First-principles data

## loss of neutral LaCl₂ on electron ionization of gaseous LaCl₂(NiPr₂) to leave a rearranged NiPr₂⁺ cation and 2 free electrons
PBE0-D3(BJ)//ωB97X-D3(BJ) results
remark: not checked against measurements
thermochemical threshold energy at 0 K: 8.30 eV

## gas-phase dissociative ionization e⁻ + SiI(NMe2)2 → SiI(NMe2) + NMe2⁺ (rearranged) + 2 e⁻
ωB97M-V//ωB97X-D3(BJ) results
remark: not checked against measurements
thermochemical threshold energy at 0 K: 7.66 eV

## gas-phase dissociative electron attachment e⁻ + Hf(OMe)4(SMe2) → Hf(OMe)3(SMe2) + OCH3⁻
B2GP-PLYP-D3(BJ)//ωB97X-D3(BJ) results
remark: not checked against measurements
thermochemical threshold energy at 0 K: 3.69 eV

## gas-phase dissociative ionization e⁻ + SeMe(SMe) → SeMe + SMe⁺ (rearranged) + 2 e⁻
B2GP-PLYP-D3(BJ)//ωB97X-D3(BJ) results
remark: not checked against measurements
thermochemical threshold energy at 0 K: 10.24 eV

## gas-phase dissociative ionization e⁻ + CoFCl(tmeda) → CoCl(tmeda) + F⁺ + 2 e⁻, tmeda: tetramethylethylenediamine
ωB97M-V//ωB97X-D3(BJ) results
remark: not checked against measurements
thermochemical threshold energy at 0 K: 22.58 eV

## gas-phase dissociative ionization e⁻ + AsH(OiPr)2 → AsH(OiPr) + OiPr⁺ (rearranged) + 2 e⁻
ωB97M-V//ωB97X-D3(BJ) results
remark: not checked against measurements
thermochemical threshold energy at 0 K: 8.70 eV

## the gas-phase dissociative ionization e⁻ + AlMe2(NC4H8) → AlMe2 + NC4H8⁺ (rearranged) + 2 e⁻, ligand: pyrrolidino
ωB97M-V//ωB97X-D3(BJ) results
remark: not checked against measurements
thermochemical threshold energy at 0 K: 9.30 eV

## the gas-phase dissociative electron attachment e⁻ + La(OH)(OEt)2 → La(OEt)2⁻ + OH
ωB97M-V//ωB97X-D3(BJ) results
remark: not checked against measurements
thermochemical threshold energy at 0 K: 4.60 eV

## gas-phase dissociative ionization e⁻ + W(CO)5(NMe3) → W(CO)4(NMe3)⁺ (rearranged) + CO + 2 e⁻
r²SCAN-D4//ωB97X-D3(BJ) results
remark: not checked against measurements
thermochemical threshold energy at 0 K: 9.13 eV

## gas-phase dissociative ionization e⁻ + GaCl3(NHMe2) → GaCl2(NHMe2) + Cl⁺ + 2 e⁻
CCSD(T)//ωB97X-D3(BJ) results
remark: not checked against measurements
thermochemical threshold energy at 0 K: 17.49 eV

## gas-phase dissociative ionization e⁻ + Zr(SiMe3)(OMe)3 → Zr(OMe)3⁺ + SiMe3 + 2 e⁻
r²SCAN-D4//ωB97X-D3(BJ) results
remark: not checked against measurements
thermochemical threshold energy at 0 K: 8.18 eV

## gas-phase dissociative ionization e⁻ + Ga(OH)(Me-amd)2 → Ga(Me-amd)2⁺ + OH + 2 e⁻, Me-amd: N,N'-dimethylacetamidinato
ωB97M-V//ωB97X-D3(BJ) results
remark: not checked against measurements
thermochemical threshold energy at 0 K: 8.73 eV

## gas-phase dissociative ionization e⁻ + GaMe(NEt2) → GaMe⁺ + NEt2 + 2 e⁻
CCSD(T)//ωB97X-D3(BJ) results
remark: not checked against measurements
thermochemical threshold energy at 0 K: 9.48 eV

## the gas-phase dissociative ionization e⁻ + Cu(nacnac)(C2H4) → Cu(nacnac)⁺ + C2H4 + 2 e⁻, nacnac: N,N'-dimethyl-2,4-pentanediiminato
r²SCAN-D4//ωB97X-D3(BJ) results
remark: not checked against measurements
thermochemical threshold energy at 0 K: 8.36 eV

## electron-impact ionization of gaseous PCl₂(hmds) with loss of the hmds ligand as a neutral, giving PCl₂⁺ and 2 outgoing electrons, hmds: bis(trimethylsilyl)amido
r²SCAN-D4//ωB97X-D3(BJ) results
remark: not checked against measurements
thermochemical threshold energy at 0 K: 12.02 eV

## the gas-phase ion-pair formation e⁻ + SiH2(NMe2)2 → SiH2(NMe2)⁻ + NMe2⁺ (rearranged) + e⁻
r²SCAN-D4//ωB97X-D3(BJ) results
remark: not checked against measurements
thermochemical threshold energy at 0 K: 8.61 eV

## gas-phase dissociative ionization e⁻ + VO(OEt)3 → V(OEt)3⁺ + O + 2 e⁻
PBE0-D3(BJ)//ωB97X-D3(BJ) results
remark: not checked against measurements
thermochemical threshold energy at 0 K: 12.31 eV

## gas-phase ion-pair formation e⁻ + ZrCl2(NMe2) → ZrCl2⁻ + NMe2⁺ (rearranged) + e⁻
PBE0-D3(BJ)//ωB97X-D3(BJ) results
remark: not checked against measurements
thermochemical threshold energy at 0 K: 8.64 eV

## the gas-phase dissociative ionization e⁻ + Mo(acac)3 → Mo(acac)2⁺ + acac + 2 e⁻, acac: acetylacetonato
ωB97M-V//ωB97X-D3(BJ) results
remark: not checked against measurements
thermochemical threshold energy at 0 K: 10.02 eV

## the gas-phase dissociative electron attachment e⁻ + WOCl4(py) → WOCl3(py) + Cl⁻, py: pyridine
B2GP-PLYP-D3(BJ)//ωB97X-D3(BJ) results
remark: not checked against measurements
thermochemical threshold energy at 0 K: -0.93 eV

## the gas-phase ion-pair formation e⁻ + NbF4(OtBu) → NbF4⁻ + OtBu⁺ (rearranged) + e⁻
PBE0-D3(BJ)//ωB97X-D3(BJ) results
remark: not checked against measurements
thermochemical threshold energy at 0 K: 8.51 eV

## gas-phase dissociative electron attachment e⁻ + VHEt3 → VHEt2 + C2H5⁻
B2GP-PLYP-D3(BJ)//ωB97X-D3(BJ) results
remark: not checked against measurements
thermochemical threshold energy at 0 K: 2.29 eV

## the gas-phase dissociative ionization e⁻ + AlMe2(iPr-amd) → AlMe2 + iPr-amd⁺ (rearranged) + 2 e⁻, iPr-amd: N,N'-diisopropylacetamidinato
PBE0-D3(BJ)//ωB97X-D3(BJ) results
remark: not checked against measurements
thermochemical threshold energy at 0 K: 10.65 eV

## the gas-phase dissociative ionization e⁻ + Cr(CO)4(PF3) → Cr(CO)4⁺ + PF3 + 2 e⁻
PBE0-D3(BJ)//ωB97X-D3(BJ) results
remark: not checked against measurements; a ground state's spin is unsure
thermochemical threshold energy at 0 K: 8.52 eV